Simulation summary

| Compound | Symmetry | System | Functional | Remark | Result |
|---|---|---|---|---|---|
| cubic AgMo6Ni | Pm-3, #200 | - | r²SCAN | doubtful | near-Fermi-level density of states (DOS, window half-width ≈ 0.2 eV) 0.908 states/eV per atom |
| orthorhombic Al2As2GaSb | Imm2, #44 | - | r2SCAN+D4 | - | V/N 25 Å³ per atom |
| cubic ordered Ta0.5Nb0.5W | Fm-3m, #225 | - | optB88-vdW | - | C44 68.96 GPa; Poisson's ratio (Voigt–Reuss–Hill average) 0.352; longitudinal wave speed cL in a polycrystal 4.734 km/s; vt (polycrystal) 2.261 km/s; Debye temperature from elastic constants 294.6 K |
| monoclinic Ag5InO4 | P2/m, #10 | - | SevenNet-l3i5 (machine-learned potential) | doubtful: it relaxed to a cell whose proportions differ from the given one's by over 8%; without LO-TO splitting | highest optical phonon frequency at Γ 468 1/cm |
| monoclinic AgLiMgO2 | C2/m, #12 | - | PBEsol | - | me* 0.35 m₀ |
| hexagonal GeInSb | P63mc, #186 | - | HSE06 | - | bulk modulus B0 33 GPa |
| In3GaSe4 | R3m | -1.5% biaxial strain in the (0001) plane | r2SCAN+D3(BJ) | - | lowest optical phonon frequency at Γ (imaginary shown as negative) 16.77 1/cm |
| cubic AsBaRb | F-43m, #216 | - | PET-OMAD-S (machine-learned potential) | - | lowest optical phonon frequency at Γ (imaginary shown as negative) 90.47 1/cm |
| rhombohedral AlAs2B | R3m, #160 | -2% uniaxial strain along [1-100] | CHGNet 0.3.0 (machine-learned potential) | doubtful: it relaxed to a cell whose proportions differ from the given one's by over 8% | strain energy per atom 1.662 meV/atom; uniaxial normal stress (compression negative) -1.194 GPa |
| monoclinic BK3P2 | C2/c, #15 | - | HSE06 | - | calculated energy band gap 2.4 eV |
| tetragonal ordered Ba0.5Ca0.5AgTeF | P4mm, #99 | - | PBEsol | - | static dielectric constant κ 17 |
| NaCl-type GaN | - | -2% biaxial strain in the (111) plane | PBEsol | - | lowest optical phonon frequency at Γ (imaginary shown as negative) 280.7 1/cm |